DFT results

| Compound | Space group | Theory | Result |
|---|---|---|---|
| HfFe2Pd9 intermetallic | P4/mmm | r²SCAN | average Bader volume per Hf atom 12.2 Å³; average Bader volume per Fe atom 11.0 Å³; average Bader volume per Pd atom 16.1 Å³ |
| RuSeS | Fdd2 | r²SCAN | average Bader volume per Ru atom 14.6 Å³; average Bader volume per Se atom 18.8 Å³; average Bader volume per S atom 17.4 Å³ |
| Ce2CrN3 (cerium chromium nitride) | Immm | r²SCAN | average Bader volume per Ce atom 16.6 Å³; average Bader volume per Cr atom 11.6 Å³; average Bader volume per N atom 12.4 Å³ |
| Pr2Ta2O7Cl2 | C2/m | r²SCAN | average Bader volume per Pr atom 16.6 Å³; average Bader volume per Ta atom 9.4 Å³; average Bader volume per O atom 13.1 Å³; average Bader volume per Cl atom 25.2 Å³ |